An O atom (bonded to 2 In and 2 Ga; 3.71 Å from the defect) at an O vacancy holding one H (charge -1; as H on metal; the missing O was bonded to 3 In and 1 Ga; nearest metals In at 1.6 Å, Ga at 1.7 Å, In at 2.4 Å, In at 2.4 Å and Ga at 3.6 Å) in amorphous In-Ga oxide (In:Ga = 1:1) was studied in LAK on r2SCAN geometries (remark: such values missed their lab check; a learned potential made the glass; metals trap two of the electrons, and in HSE06 such forms are almost never as stable as charge +1), where its nuclear quadrupole coupling constant C_Q of ¹⁷O equals 3.22 MHz.
Iodine on the antimony site in cubic ordered AlSb0.125As0.875 in F-43m (atomically ordered alloy, each species in equilibrium with its pure elemental phase) was studied in rev-vdW-DF2 with HSE06 band edges (remark: not checked against measurements), where its defect formation energy with EF halfway between the VBM and CBM equals 0.76 eV and its most stable charge state with the Fermi level at midgap equals 2 e.
The reaction O-H* + O-SnI3* → (O)2SnI2* + HI (later ligand exchange; following O-H* + SnI4 → O-SnI3* + HI; the grafted Sn is bonded to one O and one OH of the surface) on hydroxylated rutile SnO2(110), with 4.7 terminal OH and 4.7 bridging OH per nm² (1.29 nm² cell) was studied in RPBE//r2SCAN+rVV10 (remark: r2SCAN+rVV10 missed its lab check on barriers; a lower path may exist; sensitive to the slab's thickness; the saddle may be that of another motion), where its energy barrier equals 1.15 eV, its reverse activation energy, taken as the largest rise from a minimum to a saddle point equals 0.08 eV and its energetic span of the reaction path, desorption included (largest rise from any state to a later one) equals 1.15 eV.
The reaction O-Si(SiCl3)Cl2* + glycol → O-Si(SiCl3)Cl(OCH2CH2OH)* + HCl (co-reactant's ligand exchange; following O-H* + Si2Cl6 → O-Si(SiCl3)Cl2* + HCl; the grafted Si is bonded to one O of the surface; SiCl3 = trichlorosilyl) on SiO2(101) (α-cristobalite, 4.9 single silanols/nm²) (simulation box cross-sectional area: 1.63 nm2) was studied in RPBE//r2SCAN+rVV10 (remark: r2SCAN+rVV10 missed its lab check on barriers; a higher saddle may lie on the way), where its Ea (from the adsorbed state) equals 0.79 eV, its ΔE‡ relative to separated reactants equals 0.71 eV, its Ea,rev (from adsorbed products) equals 0.86 eV and its overall barrier for reaction and desorption, taken as the largest uphill energy difference from any earlier to any later state equals 0.79 eV.
the reaction in water of the OH⁻ anion with the silicon nitride model compound SiF3-N(SiH3)2 to break the Si–N bond (extra explicit waters: 4, etchant: 1 M, mechanism: associative) was studied in B3LYP-D4/C-PCM (remark: this method missed its lab check; ωB97M-V's Si-N barriers are far below those from measured etch rates), where its free energy rise between the two structures that determine the ωB97M-V barrier (25 °C) equals 80.0 kJ/mol.
Cobalt on the hafnium site in tetragonal HfSiO4 in I4_1/amd (charge +1, spin 3, about C1 symmetry, nucleus: Hf with 8 O at 2.07 to 2.28 Å, 3.87 Å from the atom with the most spin) was studied in r2SCAN on HSE06 geometries (remark: hardly checked against measurements for such a metal; a lower, rearranged state exists; the ground state is unsure; the isotropic part lacks core polarization), where its Hf-177 isotropic HFCC equals -3.00 MHz and its dipolar ¹⁷⁷Hf hyperfine coupling constant T (A∥ = a_iso + 2T) equals -0.10 MHz.
Within r2SCAN ΔSCF on r2SCAN+rVV10 geometries, a Cl atom (in Cl2HSi; bonded to Si, and to Al of the surface) of reacted SiHCl3 (split into Cl2HSi (on Al and N) and Cl (on Al)) on clean AlN(10-10) slab (θ = 1.08 nm⁻²) (remark: its lab check passed, but had no case like this; other products may be lower) is found to have an EB(Cl 2p3/2) (adsorbate-free surface E_vac = 0, calibrated to one experimental line) of 205.26 eV.
Within LAK on r2SCAN geometries, a Ga atom (bonded to 4 O; 3.55 Å from the defect) (the higher in coupling of 2 such) at interstitial H (charge +1; as a hydroxyl; nearest metals Zn at 2.4 Å, In at 2.5 Å, Zn at 2.6 Å, Ga at 2.8 Å and Zn at 3.5 Å) in In-Ga-Zn oxide (amorphous, 1:3:2 metal atomic ratio) (remark: such values missed their lab check; a learned potential made the glass) is found to have a ⁷¹Ga quadrupolar coupling constant C_Q of 11.1 MHz.
Within HSE06 on r2SCAN geometries, an O atom (bonded to 2 Ga and 2 Zn; 3.74 Å from the defect) at an O vacancy (charge 0; the missing O was bonded to 1 Ga and 3 Zn; nearest metals Ga at 1.5 Å, Zn at 1.6 Å, Zn at 2.7 Å, Zn at 2.8 Å and Zn at 3.1 Å) in amorphous GaZnO_x (Ga/Zn = 1/5) (remark: such values missed their lab check; a learned potential made the glass) is found to have a nuclear quadrupole coupling constant C_Q of ¹⁷O of 4.24 MHz.
the H3PO4-promoted hydrolytic cleavage of the SiF2-NH bond (Si–N) in cyclic SiF2NH(SiH2NH)3 (a cluster model for silicon nitride) in water (with 3 extra explicit water molecules and 1 M etchant, via an associative route other than the lowest route identified) was studied in ωB97M-V/SMD//B3LYP-D4 (remark: this method missed its lab check; ωB97M-V's Si-N barriers are far below those from measured etch rates), where its effective activation Gibbs energy at 25 °C (maximum rise above the lowest preceding minimum, reactants included) equals 47.0 kJ/mol.
Within r2SCAN, Ni in an interstitial site at the C core of the sessile vacancy-type Frank partial in hexagonal SiC in P6_3mc (4H, 1/4[0001] Burgers vector, ⟨11-20⟩ line, (0001) fault, lowest core configuration found, one defect per 12.3 Å of dislocation line) is found to have a nearest-neighbor distance of Ni at the dislocation core, charge state 0 of 2.00 Å, a Löwdin atomic charge of Ni at the dislocation core (defect charge state 0) of 0.74 e, a distance of the lowest-energy site from the dislocation core centre, charge state 0 of 1.4 Å and an excess Voronoi volume of its most stable site in the clean dislocation core, for charge state 0 of 1.8 %.
Within PBEsol + harmonic transition-state theory on rescaled r2SCAN geometries and vibrations, interstitial fluorine diffusion in tetragonal RuO2 in P4_2/mnm (in the direction of most rapid transport, [001]) (remark: not checked against measurements; run without spin, though r2SCAN would give the crystal moments; one saddle of the network is mostly a move of host atoms, with an assumed prefactor; an unconverged hop may be higher; a lower path may have been missed; most of the impurity would be trapped at vacancies, so a measured diffusivity would be lower) is found to have a log₁₀ D (D in m²/s) at 100 °C of -8.8, a log₁₀ D (D in m²/s) at 400 °C of -8.2, a log₁₀ D (D in m²/s) at 800 °C of -7.9, an activation energy for diffusion from the Arrhenius slope at 400 °C of 0.10 eV and a common logarithm of the diffusion frequency factor D₀ in m²/s at 400 °C of -7.4.
Within r2SCAN, the zinc–hydrogen complex (Zn_{In}–H_{i}) in bixbyite In2O3 (In sublattice position coordinated by 6 O atoms, mean separation 2.19 Å, total spin magnetization 1 μB (charge state +1), 0 μB (charge state 0), metastable state of the +1 defect) (remark: such barriers missed their lab check, and real ones can be far lower) is found to have a classical electron capture barrier at charge +1 from the configuration coordinate diagram of 0.48 eV.
Within r2SCAN ΔSCF, an O atom (of a hydroxyl; neighbours In at 2.21 Å (which has 6 O), In at 2.27 Å (5 O), In at 2.33 Å (5 O); H at 0.973 Å; 0.97 Å from the defect) at interstitial H (charge -1; as a hydroxyl; nearest metals In at 2.6 Å, In at 2.6 Å, In at 2.8 Å, In at 2.9 Å and In at 3.3 Å) in amorphous InGaO_x (In/Ga = 2/1) (remark: a learned potential made the glass; metals trap two of the electrons, and in HSE06 such forms are almost never as stable as charge +1; without the cell's charged background, about 0.2 eV higher per unit of positive charge) is found to have a core-electron binding energy shift ΔCEBE of O 1s from the O mean in the defect-free film of 1.48 eV.
Within PBEsol on HSE06 geometries, the cadmium–cadmium complex (Cd_{Ga}–Cd_{Ga}) in wurtzite GaN (charge -1, spin 1/2, about Cs symmetry, nucleus: N with 3 Ga at 1.90 to 1.92 Å and 1 Cd at 2.17 Å, 3.32 Å from the atom with the most spin) is found to have an isotropic part of the nitrogen-14 hyperfine tensor of 5.93 MHz, a ¹⁴N anisotropic hyperfine constant b (A∥ = a + 2b) of 5.71 MHz and a N↑ − N↓ in the atom's Voronoi cell of 0.115 electrons.
Within r2SCAN+rVV10, the reaction Ga-N-H* + AlMe3 → Ga-N-AlMe2* + CH4 (next cycle's ligand exchange; following N-H* + GaMe3 → N-GaMe2* + CH4 and then N-GaMe2* + NH3 → N-GaMe(NH2)* + CH4 and then N-GaMe(NH2)* + NH3 → N-Ga(NH2)2* + CH4; the grafted Ga is bonded to one N and one NH2 of the surface) on β-Si3N4(0001) terminated with 6.0 NH2 and 6.0 NH groups per nm² (simulation box cross-sectional area: 1.50 nm2) is found to have an ε_HOMO of the product slab relative to the vacuum level after removal of any volatile product of -4.62 eV, a slab ε_LUMO referenced to the vacuum level (after the step, any evolved gas removed) of -0.94 eV and a post-step minus pre-step surface dipole moment per cell (outward positive, any released gas excluded) of -0.11 e Å.